First-principles data

formula & space group & case & functional & remark & result & observed \\
\hline
TiTa$_2$Ge$_3$Si$_3$ & #5 & - & optB88-vdW & - & density of states within about 0.4 eV of the Fermi level 0.288 states/eV per atom & - \\
Au2BrI & P42cm & - & HSE06+D3(BJ) & - & calculated smallest direct gap 2.484 eV; hole mass (harmonic mean over directions) 0.555 m_e & - \\
Sc3Ir2Co & P-3m1 & neutral Ir vacancy (site 2 of 3), 36-atom cell & r²SCAN & - & density of states within about 0.4 eV of the Fermi level 0.432 states/eV per atom; spin polarisation near the Fermi level -4.53 %; net spin moment of the cell 2.91 μB; largest spin moment on one atom 1.359 μB & - \\
RuSb & #62 & - & rev-vdW-DF2 & doubtful: it includes the strain energy of another functional's geometry & formation energy -0.1 eV per atom & - \\
Ba2LuWO6 & Fm-3m & (110) surface, 8.8 Å film & PBEsol & - & density of states within about 0.2 eV of the Fermi level 0.476 states/eV per atom & - \\
In$_2$Po$_5$ & #12 & two-dimensional crystal, 2 ML & LDA & - & electron affinity 4.1 eV & - \\
Mg$_2$PdGa$_3$ (10$\bar{1}$0) surface & #194 & thickness t = 4.5 Å & GAM & doubtful & density of states within about 0.2 eV of the Fermi level 0.488 states/eV per atom & - \\
Zn$_2$Cd$_4$S$_5$Se & #1 & - & PET-OMAD-S (machine-learned potential) & - & formation energy -0.7 eV per atom & - \\
Ba3SrHf2Se8 & Pm & - & HSE06 & - & formation energy -1.9 eV per atom & - \\
BaSr3Au6 & Amm2 & - & PET-OMAD-S (machine-learned potential) & - & bulk modulus 44 GPa & - \\
SnGe$_5$ & #164 & neutral tin vacancy, 36-site supercell & SG4 & - & density of states within about 0.4 eV of the Fermi level 0.191 states/eV per atom & - \\
Ba$_8$Sb$_3$AsH$_4$ & #107 & - & PBEsol & - & formation energy -0.9 eV per atom & - \\
K$_2$TeI$_4$ & #139 & - & HSE06 & - & volume 47 Å³ per atom & - \\
RhNi5Cu6 & P2/m & - & PBEsol & - & calculated band gap 0.0 eV & - \\
CsInBr$_2$ & #15 & neutral indium vacancy, 32-atom supercell, elemental reference states & LDA & doubtful: it includes the strain energy of another functional's geometry & formation energy 0.7 eV & - \\
Au$_3$Sb$_2$ (10$\bar{1}$1) surface & #164 & thickness t = 9.5 Å & r²SCAN & - & density of states within about 0.2 eV of the Fermi level 0.420 states/eV per atom & - \\
EuZn$_2$Sn$_2$ (100) surface & #129 & thickness t = 4.5 Å & HSE06 & - & work function 4.1 eV & - \\
CaPdRuGe2 & I-4m2 & Cu substituting for Pd, 1 in 5 & PBEsol & - & substitution energy 1.3 eV & - \\
ScRhAu$_2$ & #139 & - & HSE12 & - & calculated band gap 0.0 eV & - \\
Co3Sn4 & R-3m & (0001) surface, 8.8 Å film & PBEsol & - & surface energy 0.8 J/m² & - \\
Sc$_6$PtP$_2$Se$_3$ & #2 & neutral selenium vacancy (site 2 of 2), 36-atom supercell, elemental reference states & r2SCAN+D3(BJ) & - & formation energy 4.7 eV & - \\
PtPdSi$_4$ (11$\bar{2}$0) surface & #166 & thickness t = 6.1 Å & LDA & - & density of states within about 0.2 eV of the Fermi level 0.395 states/eV per atom & - \\
CuAlSe$_2$ & #84 & - & GW (G0W0 from PBEsol) & - & calculated band gap 3.5 eV & CuAlSe2 (chalcopyrite, I-42d): band gap = 2.67 eV \\
YBiO$_3$ & #148 & - & SevenNet-l3i5 (machine-learned potential) & - & volume 16 Å³ per atom & - \\